formula	symmetry	system	method	largest atomic shift in the host crystal [Å]
USiS	P4/nmm	neutral H interstitial, 24-atom cell	GGA-PBEsol	0.194